DFT results

Hf₅Pd₃ in P4/mmm by r²SCAN-L → formation energy -0.49 eV per atom
Mg₃Y in I4/mmm by vdW-DF-cx → volume 24.6 Å³ per atom
KSnS₃ in P1̄, -4.5% (001) biaxial strain by r²SCAN (remark: without LO-TO splitting) → highest zone-center phonon 478 cm⁻¹
K₄SiCN₄ in C2/m by HSE → shear modulus (Hill average) 9.81 GPa, Young's modulus (Hill average) 26.19 GPa, highest zone-centre vibration of the computed cell 1987 cm⁻¹, Poisson's ratio (Hill average) 0.335, longitudinal speed of sound in a polycrystal 4.393 km/s, transverse speed of sound in a polycrystal 2.186 km/s